Calculated properties

crystal & case & functional & remark & result \\
\hline
Co/Si-terminated CoSi$_{2}$(110) with adsorbed Co(PF$_{3}$)$_{4}$ & - & RPBE//rev-vdW-DF2 & the same calculation in rev-vdW-DF2 missed its lab check; some starts fell apart, so it may be short-lived & formation energy taking Co(s), HF(g), PH$_{3}$(g) and H$_{2}$(g) as the reference states -4.24 eV \\
CH$_{2}$C(C)CH$_{2}$ adsorbed on Al/Cu-terminated η2-CuAl(001) (axes b < c < a) & - & rev-vdW-DF2 & this method missed its lab check & formation energy w.r.t. CH$_{4}$(g) + H$_{2}$(g) 4.24 eV \\
AlH2 adsorbed on Al-terminated D023-ZrAl3(110) & - & r2SCAN+rVV10//rev-vdW-DF2 & the same calculation in rev-vdW-DF2 missed its lab check & formation energy from bulk Al and gaseous H$_{2}$ -0.38 eV \\
C occupying one Si site near the interface between (11$\bar{2}$0)-oriented 4H-SiC and its SiO$_{2}$ overlayer & 2.0 Å into the amorphous SiO2 from interface 2, at a site bonded to 1 C + 3 O, Fermi level at the VBM of 4H-SiC, against graphite and Si & HISS & one site in one model; includes a wider rearrangement of the stack; its depth differs with its charge; not checked against measurements & E$_{form}$(q = +2) 5.46 eV \\
W(C$_{2}$H$_{4}$)Cl$_{5}$ on the (110) surface of tungsten & - & rev-vdW-DF2 & this method missed its lab check; some starts fell apart, so it may be short-lived & formation energy taking W(s), CH$_{4}$(g), HCl(g) and H$_{2}$(g) as the reference states -2.28 eV \\
CCCC adsorbed on Al/Ru-terminated RuAl(110) & - & RPBE//rev-vdW-DF2 & the same calculation in rev-vdW-DF2 missed its lab check & formation energy w.r.t. CH$_{4}$(g) + H$_{2}$(g) 7.35 eV \\
O-site N in amorphous In-Zn mixed oxide ([In]:[Zn] = 1:2) & E$_{F}$ = E$_{CBM}$, chemical potentials from ½N$_{2}$ and ½O$_{2}$, O site with Zn–O bonds of 2.00 and 2.09 Å and In–O bonds of 2.08 and 2.09 Å before substitution & DD-PBE0 & a learned potential made the glass; not checked against measurements, and a related check on crystals missed; one site in one model; may include the glass's own relaxation; a lower form of another sort isn't counted & E$_{form}$, charge state -1 3.76 eV \\
H_i near the interfaces of the HfO$_{2}$/SiO$_{2}$/Si(110) stack & 1.8 Å into the amorphous SiO2 from interface 1, the upper (110) face of Si against SiO2, bonded to 1 O at charge +1, bonded to 1 Hf + 1 Si at charge -1, Fermi level at the VBM of Si, against H2 molecules & r2SCAN & one site in one model; its depth differs with its charge; not checked against measurements & E$_{form}$(q = -1) 1.23 eV \\
O vacancy near the interface of orthorhombic HfO$_{2}$(100) on amorphous SiO$_{2}$ & 0.7 Å into the orthorhombic HfO2 from interface 1, at a site bonded to 2 Hf, Fermi level at the VBM of orthorhombic HfO2, against O2 molecules & HISS & one site in one model; a lower state of another sort isn't counted; not checked against measurements & E$_{form}$(q = +2) -3.76 eV \\
F interstitial in low-density amorphous InGaZnO$_{4}$ (5.53 g/cm³) & site where it relaxes to a fluoride ion in the -1 charge state, F coordinated to Zn (2.00 Å) and In (2.06 Å), Fermi level at the CBM, relative to ½F$_{2}$ & DD-PBE0 & a learned potential made the glass; not checked against measurements; one site in one model & E$_{form}$, charge state -1 -4.43 eV \\
cyclo[CCCH$_{2}$CH$_{2}$CCCHCH](ads) on Ir(100) & - & optB88-vdW//rev-vdW-DF2 & the same calculation in rev-vdW-DF2 missed its lab check & formation energy w.r.t. CH$_{4}$(g) + H$_{2}$(g) 7.07 eV \\
Al(CH$_{3}$)$_{2}$* on Al-terminated Al$_{3}$Ta(110) precovered with 17.2 Al*/nm² & periodic surface cell of 1.4 square nanometres & optB88-vdW//rev-vdW-DF2 & the same calculation in rev-vdW-DF2 missed its lab check on clean surfaces & formation energy (reference species: Al(s), CH$_{4}$(g), H$_{2}$(g)) 0.55 eV; ΔE$_{ads}$ relative to the clean surface (positive = weaker adsorption) 0.00 eV \\
H_i near the a-La$_{2}$O$_{3}$/a-SiO$_{2}$ interface & depth 3.0 Å in a-La$_{2}$O$_{3}$ from interface 2, q = +1: 1 La and 1 O neighbours, q = -1: 3 La neighbours, E$_{F}$ = E$_{VBM}$(a-La$_{2}$O$_{3}$), referenced to gas-phase H$_{2}$ & HISS & one site in one model; the H stays a proton, with its electrons on the stack's own atoms; not converged with the cell's size; not checked against measurements & E$_{form}$(q = 0) 1.39 eV \\
CCHCHC on the (100) surface of rhodium & - & RPBE//rev-vdW-DF2 & the same calculation in rev-vdW-DF2 missed its lab check & formation energy w.r.t. CH$_{4}$(g) + H$_{2}$(g) 4.95 eV \\
SiHCl$_{2}$ adsorbed on Si-terminated MnP-structured RhSi(011) (b < a < c) precovered with 12.6 Si nm⁻² & periodic surface cell of 1.58 square nanometres & optB88-vdW//rev-vdW-DF2 & the same calculation in rev-vdW-DF2 missed its lab check on clean surfaces; the search may have missed a lower arrangement of the layer & energy of formation from HCl(g), SiH$_{4}$(g) and H$_{2}$(g) -2.54 eV \\
H adatom on Cl-precovered, Si-terminated NbSi$_{2}$(10$\bar{1}$2) (5.2 Cl/nm²) & periodic surface cell of 1.53 square nanometres & rev-vdW-DF2 & this method missed its lab check on clean surfaces & energy of formation from H$_{2}$(g) -0.16 eV; ΔE$_{ads}$ relative to the clean surface (positive = weaker adsorption) 0.29 eV \\
O-site N in amorphous In-Ga mixed oxide ([In]:[Ga] = 1:5) & O site originally coordinated by two Ga (1.86, 1.89 Å) and one In (2.08 Å), Fermi level at the CBM, referenced to ½N$_{2}$ and ½O$_{2}$ & DD-PBE0 & a learned potential made the glass; not checked against measurements, and a related check on crystals missed; one site in one model; includes a lasting rearrangement of the glass & E$_{form}$, charge state +1 7.43 eV \\
adsorbed Ru(PF$_{3}$)$_{4}$ on Ru(0001) with preadsorbed I at 2.5 atoms/nm² & periodic surface cell of 1.59 square nanometres & rev-vdW-DF2 & this method missed its lab check on clean surfaces; an adsorbed state may be short-lived; the layer has a lower arrangement that the search missed; the search may have missed a lower arrangement of the layer & formation energy taking Ru(s), HF(g), PH$_{3}$(g) and H$_{2}$(g) as the reference states -9.62 eV \\
N(ads) on Mo(110) precovered with acac (C5H7O2) at 2.3 ligands/nm² & 1.75 nm² cell, acac: acetylacetonate & r2SCAN+rVV10//rev-vdW-DF2 & the same calculation in rev-vdW-DF2 missed its lab check on clean surfaces; the layer has a lower arrangement that the search missed & formation energy w.r.t. NH$_{3}$(g) + H$_{2}$(g) -0.98 eV \\
N replacing O near the interface of an amorphous Al$_{2}$O$_{3}$ layer on amorphous InGa$_{3}$Zn$_{2}$O$_{8}$ & 1.8 Å into the amorphous Al2O3 from interface 1, at a site bonded to 2 Al + 1 Ga, Fermi level at the VBM of amorphous InGa3Zn2O8, against N2 molecules and O2 molecules & HSE06 & one site in one model; includes a wider rearrangement of the stack; not checked against measurements & E$_{form}$(q = +2) 1.04 eV \\
SiH$_{2}$CH$_{3}$ adsorbed on (112)-oriented, Si-terminated tetragonal MoSi$_{2}$ after prior adsorption of 19.4 Mo atoms/nm² & periodic surface cell of 1.24 square nanometres & r2SCAN+rVV10//rev-vdW-DF2 & the same calculation in rev-vdW-DF2 missed its lab check on clean surfaces; the surface itself rearranges; the layer rearranges into a lower form than its reference; an adsorbed state may be short-lived & energy of formation from CH$_{4}$(g), SiH$_{4}$(g) and H$_{2}$(g) -2.86 eV; ΔE$_{ads}$ relative to the clean surface (positive = weaker adsorption) -2.19 eV \\
interstitial O$_{2}$ molecule in 2:1:1 amorphous In-Ga-Zn oxide (ratio In:Ga:Zn) & void-adjacent sites (mean), Fermi energy at the CB minimum, w.r.t. O$_{2}$ gas & r2SCAN & a learned potential made the glass; not checked against measurements, and a related check on crystals missed; without dispersion & E$_{form}$, charge state 0 0.62 eV; E$_{form}$, charge state -1 0.25 eV; E$_{form}$, charge state -2 -0.09 eV \\
HfHCpCl2 adsorbed on Hf/N-terminated HfN(100) & - & r2SCAN+rVV10//rev-vdW-DF2 & the same calculation in rev-vdW-DF2 missed its lab check & formation energy taking Hf(s), CH$_{4}$(g), HCl(g) and H$_{2}$(g) as the reference states -1.82 eV \\
interface-adjacent H interstitial in the Al$_{2}$O$_{3}$/In$_{0.5}$Ga$_{0.5}$As(110) heterostructure & 0.3 Å into the amorphous Al2O3 from interface 2, the lower (110) face of In0.5Ga0.5As against Al2O3, bonded to 1 As at charge +1, bonded to 1 As at charge -1, Fermi level at the VBM of In0.5Ga0.5As, against H2 molecules & HISS & one site in one model; not checked against measurements & E$_{form}$(q = +1) -0.68 eV; E$_{form}$(q = 0) 0.18 eV \\